Simulation summary

When Au5Mg (C2/m) is calculated with r2SCAN meta-GGA, the single-crystal elastic constant C11 is 159 GPa, the single-crystal elastic constant C12 is 125 GPa, the single-crystal elastic constant C13 is 117 GPa, the single-crystal elastic constant C22 is 155 GPa, the single-crystal elastic constant C23 is 129 GPa and the single-crystal elastic constant C33 is 164 GPa.

When ZrCu4Ga (F-43m) is calculated with r2SCAN meta-GGA, the L* (CIELAB colour) is 87, the CIELAB a* (+ red, − green) is 0.00, the yellowness (b*) is 7 and the CIELAB chroma is 7.

When Ba2MnSe3 (Pnma) is calculated with r2SCAN+rVV10, the nearest-neighbour Mn–Se distance is 2.51 Å and the nearest-neighbour Ba–Se distance is 3.21 Å.

We ran r2SCAN+rVV10 on SrBaPBr (R3m) and found that its conduction-band density-of-states effective mass is 1.1 m₀, its conduction band effective density of states N_c at room temperature is 3e+19 cm^-3, its energy separation to the next conduction band is 1.86 eV, its effective mass (holes) is 3.8 m₀, its m_dh* is 17 m₀ and its effective density of states for holes at room temperature is 1.8e+21 cm^-3.